Calculated properties

YZr$_{2}$Pt$_{2}$Rh [I4mm] | PET-MAD-S 1.6 (machine-learned potential) (remark: doubtful: the cell and its end members may not have kept one structure) | mixing enthalpy with respect to P4/mmm YZr$_{2}$Rh$_{3}$ and P4/mmm YZr$_{2}$Pt$_{3}$: -6.086 meV atom⁻¹